{"formula": "gaseous RuI(CO)3", "case": "name: tricarbonyliodoruthenium", "xc": "binary-encounter-Bethe (BEB) theory on G0W0 levels//ωB97X-D3(BJ)", "remark": "not checked against measurements", "Maxwell-averaged electron ionisation rate coefficient ⟨σv⟩ at Te = 2 eV [m³/s]": 1e-15, "Maxwell-averaged electron ionisation rate coefficient ⟨σv⟩ at Te = 3 eV [m³/s]": 6.6e-15, "Maxwell-averaged electron ionisation rate coefficient ⟨σv⟩ at Te = 5 eV [m³/s]": 3.5e-14, "Maxwell-averaged electron ionisation rate coefficient ⟨σv⟩ at Te = 10 eV [m³/s]": 1.5e-13}
{"formula": "gaseous Ga(CH2Ph)Cl2", "case": "name: (benzyl)dichlorogallium", "xc": "binary-encounter-Bethe (BEB) theory on G0W0 levels//ωB97X-D3(BJ)", "remark": "not checked against measurements", "Maxwell-averaged electron ionisation rate coefficient ⟨σv⟩ at Te = 2 eV [m³/s]": 7.1e-16, "Maxwell-averaged electron ionisation rate coefficient ⟨σv⟩ at Te = 3 eV [m³/s]": 5.6e-15, "Maxwell-averaged electron ionisation rate coefficient ⟨σv⟩ at Te = 5 eV [m³/s]": 3.6e-14, "Maxwell-averaged electron ionisation rate coefficient ⟨σv⟩ at Te = 10 eV [m³/s]": 1.8e-13}
{"formula": "gaseous ZnMe(nBu)", "case": "name: butyl(methyl)zinc", "xc": "binary-encounter-Bethe (BEB) theory on G0W0 levels//ωB97X-D3(BJ)", "remark": "not checked against measurements", "Maxwell-averaged electron ionisation rate coefficient ⟨σv⟩ at Te = 2 eV [m³/s]": 4.4e-16, "Maxwell-averaged electron ionisation rate coefficient ⟨σv⟩ at Te = 3 eV [m³/s]": 3.6e-15, "Maxwell-averaged electron ionisation rate coefficient ⟨σv⟩ at Te = 5 eV [m³/s]": 2.4e-14, "Maxwell-averaged electron ionisation rate coefficient ⟨σv⟩ at Te = 10 eV [m³/s]": 1.2e-13}
{"formula": "gaseous Sn(MeCp)2", "case": "name: bis(methylcyclopentadienyl)tin", "xc": "binary-encounter-Bethe (BEB) theory on Hartree-Fock orbitals with an ωB97M-V threshold", "remark": "not checked against measurements", "Maxwell-averaged electron ionisation rate coefficient ⟨σv⟩ at Te = 2 eV [m³/s]": 2e-15, "Maxwell-averaged electron ionisation rate coefficient ⟨σv⟩ at Te = 3 eV [m³/s]": 1.1e-14, "Maxwell-averaged electron ionisation rate coefficient ⟨σv⟩ at Te = 5 eV [m³/s]": 5.7e-14, "Maxwell-averaged electron ionisation rate coefficient ⟨σv⟩ at Te = 10 eV [m³/s]": 2.5e-13}
{"formula": "gaseous GaMe2(iBu)", "case": "name: isobutyldimethylgallium", "xc": "binary-encounter-Bethe (BEB) theory on G0W0 levels//ωB97X-D3(BJ)", "remark": "not checked against measurements", "Maxwell-averaged electron ionisation rate coefficient ⟨σv⟩ at Te = 2 eV [m³/s]": 5e-16, "Maxwell-averaged electron ionisation rate coefficient ⟨σv⟩ at Te = 3 eV [m³/s]": 4.2e-15, "Maxwell-averaged electron ionisation rate coefficient ⟨σv⟩ at Te = 5 eV [m³/s]": 2.9e-14, "Maxwell-averaged electron ionisation rate coefficient ⟨σv⟩ at Te = 10 eV [m³/s]": 1.5e-13}
{"formula": "gaseous AlCl(NH3)", "case": "name: amminechloroaluminium", "xc": "binary-encounter-Bethe (BEB) theory on G0W0 levels//ωB97X-D3(BJ)", "remark": "not checked against measurements", "Maxwell-averaged electron ionisation rate coefficient ⟨σv⟩ at Te = 2 eV [m³/s]": 1e-15, "Maxwell-averaged electron ionisation rate coefficient ⟨σv⟩ at Te = 3 eV [m³/s]": 5.5e-15, "Maxwell-averaged electron ionisation rate coefficient ⟨σv⟩ at Te = 5 eV [m³/s]": 2.6e-14, "Maxwell-averaged electron ionisation rate coefficient ⟨σv⟩ at Te = 10 eV [m³/s]": 1e-13}
{"formula": "gaseous OsOF2", "case": "name: difluorooxoosmium", "xc": "binary-encounter-Bethe (BEB) theory on G0W0 levels//ωB97X-D3(BJ)", "remark": "not checked against measurements", "Maxwell-averaged electron ionisation rate coefficient ⟨σv⟩ at Te = 2 eV [m³/s]": 1.7e-16, "Maxwell-averaged electron ionisation rate coefficient ⟨σv⟩ at Te = 3 eV [m³/s]": 1.4e-15, "Maxwell-averaged electron ionisation rate coefficient ⟨σv⟩ at Te = 5 eV [m³/s]": 9.2e-15, "Maxwell-averaged electron ionisation rate coefficient ⟨σv⟩ at Te = 10 eV [m³/s]": 5.2e-14}
{"formula": "gaseous GaH(NH2)2", "case": "name: diamidohydridogallium", "xc": "binary-encounter-Bethe (BEB) theory on G0W0 levels//ωB97X-D3(BJ)", "remark": "not checked against measurements", "Maxwell-averaged electron ionisation rate coefficient ⟨σv⟩ at Te = 2 eV [m³/s]": 3e-16, "Maxwell-averaged electron ionisation rate coefficient ⟨σv⟩ at Te = 3 eV [m³/s]": 2.2e-15, "Maxwell-averaged electron ionisation rate coefficient ⟨σv⟩ at Te = 5 eV [m³/s]": 1.3e-14, "Maxwell-averaged electron ionisation rate coefficient ⟨σv⟩ at Te = 10 eV [m³/s]": 6.5e-14}